First-principles data

splitting of CH2CH2C(O)CHCCCH* into co-products CH2CH2CO* and CHCCCH* on the (100) face of iridium was studied in harmonic transition-state theory on r²SCAN+rVV10//rev-vdW-DF2 (remark: the same calculation in rev-vdW-DF2 missed its lab check on barriers; close to its periodic image, so may depend on the cell's size; the barrier may be too low, as DFT didn't follow the whole path), where its 200 °C forward rate constant, log10(k/s⁻¹) equals 5.9, its 300 °C forward rate constant, log10(k/s⁻¹) equals 7.1, its 400 °C forward rate constant, log10(k/s⁻¹) equals 8.0 and its log10 of the reverse reaction rate per site in s⁻¹ at unit coverages and 300 °C equals 1.6.

The reaction AsH2C(CH3)3(g) + CH3* → AsHC(CH3)3* + CH4(g) (exchange with a surface group; the molecule's H atom bonds to the surface group's C atom, and the rest of the molecule stays on the surface) at a surface Ga atom on otherwise clean GaP(110) (a neighbouring P bears H, 1.25 nm² cell) was studied in rev-vdW-DF2//r²SCAN+rVV10 (remark: not checked against measurements), where its energy change on reactant adsorption (adsorbed minus separated) equals -0.92 eV, its reaction energy from separated reactants to separated products equals -0.66 eV, its reaction energy from isolated reactants to adsorbed products (before desorption) equals -0.87 eV and its gaseous product desorption energy equals 0.21 eV.

Within HSE06, the H interstitial at the SiO2/Si0.5Ge0.5(001) interface (Si0.5Ge0.5 strained to Si) (1.1 Å into the amorphous SiO2 from interface 2, bonded to 2 Si at charge +1, bonded to 1 Si at charge -1, Fermi level at the VBM of Si0.5Ge0.5, against H2 molecules) (remark: one site in one model; its rebonding leaves an atom further out short of a bond; its depth differs with its charge; not checked against measurements) is found to have a formation energy (q = -1) of 1.44 eV.

Within G0W0@ωB97X-D3(BJ)//ωB97X-D3(BJ), gaseous Se(NH2)(OtBu) (name: amido(tert-butoxo)selenium) (remark: not checked against measurements) is found to have an electron binding energy of occupied level 15, numbered downward from the highest with degenerate levels taken together of 21.4 eV, an electron binding energy of occupied level 16, numbered downward from the highest with degenerate levels taken together of 22.6 eV, an electron binding energy of occupied level 17, numbered downward from the highest with degenerate levels taken together of 25.1 eV, an electron binding energy of occupied level 18, numbered downward from the highest with degenerate levels taken together of 27.5 eV and an electron binding energy of occupied level 19, numbered downward from the highest with degenerate levels taken together of 30.8 eV.

An O atom (bonded to 1 In and 3 Zn; 3.37 Å from the defect) at an O vacancy holding one H (charge -1; as H on metal; the missing O was bonded to 1 Ga and 3 Zn; nearest metals Ga at 1.8 Å, Zn at 2.0 Å, Zn at 2.0 Å, Zn at 2.6 Å and In at 3.3 Å) in amorphous indium gallium zinc oxide with an atomic ratio of In:Ga:Zn = 1:3:6 was studied in r2SCAN (remark: not checked against measurements; a learned potential made the glass; it may ionize in a larger cell; metals trap two of the electrons, and in HSE06 such forms are almost never as stable as charge +1; without the cell's charged background, about 0.2 eV higher per unit of positive charge; with the core hole its sign may differ), where its O 1s XPS binding energy shift (initial-state approximation) referenced to the mean of all O sites in the defect-free film equals -0.27 eV and its O 1s binding energy shift in the initial-state approximation, relative to the same atom without the defect equals 0.03 eV.

an antiparallel bilayer of CdI2-type PbCl2 sliding from AbC AcB to AbC BaC stacking (site letters run upward through the stack, cations lowercase and anions uppercase) was studied in r²SCAN+rVV10 (remark: this method missed its lab check), where its domain wall (DW) width (shear type, Frenkel-Kontorova estimate) equals 1.87 nm.

The etch step (*Si)2SiF2 + Cl2(g) → (*Si)SiClF2 + *SiCl (Cl2 breaking the Si-Si back bond; once the site has reacted with 1 F2) on Si(100)(2×1) with two F atoms per dimer (one on each Si) (in-plane cell area of 1.18 nm²) was studied in HSE06-D3(BJ)//r²SCAN+rVV10 (remark: not checked against measurements; the molecule's second half may instead land elsewhere or escape), where its ΔE_rxn from isolated reactants to product equals -2.45 eV.

Within r²SCAN+rVV10, a substrate-free film of 10 cation layers cut parallel to (0001) from a wurtzite-type AlN crystal (P63mc) (bare surfaces) (remark: this method missed its lab check; the relaxation didn't fully converge) is found to have a relative change in interlayer spacing from the bulk value for cation layers 7 and 8 (layer 1 at the positive face of the polarisation) of -0.6 %, a relative change in interlayer spacing from the bulk value for cation layers 8 and 9 (layer 1 at the positive face of the polarisation) of -0.4 % and a relative change in interlayer spacing from the bulk value for cation layers 9 and 10 (layer 1 at the positive face of the polarisation) of -0.6 %.

the reaction HfH(cyclo[CCHCHCHCH])CpCl* → HfH(cyclo[CCHCHCHCH])Cl* + (Cp)* on Hf/N-terminated HfN(100) was studied in r²SCAN+rVV10//rev-vdW-DF2 (remark: this method puts whole depositions too far uphill), where its ΔE of reaction with adsorbates at infinite separation equals -0.10 eV.

Within transition-state theory with Eckart tunneling on ωB97M-V//ωB97X-D3(BJ), the gas-phase ligand exchange Mo(CH2CHCH2)Cp(CO)2 + SiH3N(CH3)2 → Mo(N(CH3)2)Cp(CO)2 + SiH3CH2CHCH2 (remark: not checked against measurements; a lower saddle may exist) is found to have a log10 P_rxn (per collision, T = 100 °C, high-pressure limit) of -34.2, a log10 P_rxn (per collision, T = 200 °C, high-pressure limit) of -28.6, a log10 P_rxn (per collision, T = 300 °C, high-pressure limit) of -24.9 and a log10 P_rxn (per collision, T = 400 °C, high-pressure limit) of -22.3.

The complex formed by an As monovacancy and S incorporated on the As sublattice in zinc-blende AsGa (total magnetic moment 0 μB for q = 0 and 1 μB for q = -1) was studied in HISS (remark: the same atoms are lower as another defect; it has rearranged away from the named sites; one vibration describes it poorly; such values missed their lab check), where its Huang–Rhys S of the final charge state 0 after a vertical transition at the geometry of charge state -1 equals 50, its ħΩ (charge 0, 0/-1 configuration coordinate) equals 12 meV, its Huang–Rhys S of the final charge state -1 after a vertical transition at the geometry of charge state 0 equals 91, its ħΩ (charge -1, 0/-1 configuration coordinate) equals 10 meV and its emission FWHM at 0 K for hole capture in charge state -1 equals 0.07 eV.

Within r²SCAN+rVV10, the band of the antisymmetric Zr-N stretch of N bonded to two C and Zr (mixed with the rock of CH3 bonded to N; one mode per cell) at the reacting site after the step Hf-O-H* + Zr(NMe2)4 → Hf-O-Zr(NMe2)3* + HNMe2 (earlier: HfCl4 binds at O-H and loses Cl as HCl, then H2O replaces the grafted group's Cl with OH, releasing HCl (three times)) on α-cristobalite SiO2(101) surface with 4.9 single silanol groups per nm² (simulation cell of 1.6 nm²) (remark: the product may have lower forms) is found to have a mean length of the bonds involved in the stretch of 2.050 Å, a bond-projected interatomic force constant in Cartesian coordinates of 16.6 eV/Å² and a portion of the band attributable to the stated motion of 40 %.